Calculated properties

Tersoff (force field) predicts that rhombohedral ordered Ge0.25Si0.75 (R3m) (+2.4% uniaxial strain along [0001], other dimensions held) has an elastic strain energy of 6.634 meV/atom and a uniaxial tensile stress (negative in compression) of 4.213 GPa.

WC gives zinc blende ZnS (-0.5% uniaxial strain along [110]) an elastic strain energy of 0.105 meV/atom and a uniaxial tensile stress (negative in compression) of -0.369 GPa.

PET-OMat-S (machine-learned potential) predicts that Li2NiAlO4 (C2/m) (+1.5% biaxial strain in the (001) plane) has an elastic strain energy of 2.935 meV/atom and an avg. in-plane stress (+ = tension) of 3.522 GPa.

PET-OMAD-S (machine-learned potential) gives monoclinic AgCu5Sn2 (Pm) (+1.5% uniaxial strain along [100]) an elastic strain energy of 0.669 meV/atom and a uniaxial tensile stress (negative in compression) of 0.973 GPa.